Simulation summary

compound  symmetry  theory  result
MnPF  P-1, no. 2  r2SCAN meta-GGA  ΔHf -1.46 eV per atom
Li2PbO3  C2/c, no. 15  GW (G₀W₀@r2SCAN)  calculated minimum direct band gap 2.76 eV; Z_VBM 0.74; quasiparticle residue at the bottom of the conduction band 0.78; calculated band gap in the presence of spin-orbit coupling 2.56 eV; calculated SOC-corrected minimum direct gap 2.76 eV